* bare Rh(111) surface, surface Rh atom (bonded to 9 Rh, and to Ta of the adsorbate; 0.1 Å above the adsorbate-free surface's top heavy atom) beside the adsorbed product of the step TaCl5 → TaCl4* + Cl*, surface coverage 1.01 nm⁻²: PBEsol ΔSCF on r2SCAN+rVV10 geometries (remark: its lab check passed, but had no case like this; the product may have lower forms) Rh 3d5/2 core-level binding energy (CLBE, Fermi-level reference, aligned to one measured peak) 307.28 eV, Rh 3d5/2 CLS relative to the substrate component 0.06 eV